DFT results

ordered Rb<sub>0.4</sub>Na<sub>0.6</sub>Br [C2/m, no. 12] / DFT-LDA / harmonic average of the effective mass of holes over crystal directions: 1.278 m0
BaCaMn<sub>2</sub>O<sub>5</sub> [P4/mmm, no. 123], neutral calcium-on-manganese antisite defect (Ca<sub>Mn</sub>), calculated in a cell of 36 atoms / r²SCAN (remark: not the ground state) / average outward relaxation of the first-neighbor shell around the defect: 0.183 Å / maximum change in position of a host atom: 0.216 Å
orthorhombic Cs2RuF2IBr3 [Fmm2] / GGA-PBEsol (remark: doubtful: the cell and its end members may not have kept one structure) / E<sub>mix</sub> (ref. Cs<sub>2</sub>RuF<sub>2</sub>Br<sub>4</sub> and Cs<sub>2</sub>RuF<sub>2</sub>I<sub>4</sub>, both I4/mmm): 4.188 meV per atom
TaCoCuAl [P4mm], Fe substituting for Co, 1 in 8 / SevenNet-l3i5 (machine-learned potential) / substitution energy: 0.3 eV
CdHg<sub>2</sub>Te<sub>3</sub>(010) slab [Cc, no. 9], 20.7 Å thick film / N12 / ionization potential (IP): 4.7 eV
ordered In<sub>0.75</sub>Ga<sub>0.25</sub>As [Cm, no. 8], aluminum on the gallium site (Al<sub>Ga</sub>) (site 1 of 2), on 1 of 6 sublattice sites / SOGGA11 (remark: doubtful: it includes the strain energy of another functional's geometry) / substitution energy: -0.7 eV
Ag<sub>5</sub>BiTe<sub>6</sub>(010) slab [C2/m, no. 12], 18.6 Å thick film / r²SCAN / mean distance to the closest neighbouring atom: 2.846 Å / vertical distance between the film's topmost and bottommost nuclei: 16.97 Å / minimum interatomic distance: 2.760 Å
Hf<sub>4</sub>MoGe<sub>3</sub>(101) slab [I4/mcm, no. 140], 4.7 Å thick film / HSE / electronic density of states near the Fermi level (within about 0.2 eV): 0.473 states/eV per atom